formula; symmetry; functional; volume [A^3/atom]
B2 In1 P2 Sb1; P3m1; PBEsol+D3(BJ); 17.3